Calculated properties

Within HSE06+D3, C8H10 (P21/c, no. 14) (pressure: 1 GPa) is found to have a calculated E_g (direct) of 5.261 eV.
Ni6Cu5Al (Immm) (+1% uniaxial strain along [010]) was studied in DFT-r2SCAN, where its lattice constant a equals 3.575 Å, its b equals 6.934 Å, its lattice parameter c equals 10.68 Å, its volumetric mass density equals 8.743 g/cm³, its mean nearest-neighbour distance equals 2.474 Å and its shortest Ni–X distance (X in the first shell) equals 2.466 Å.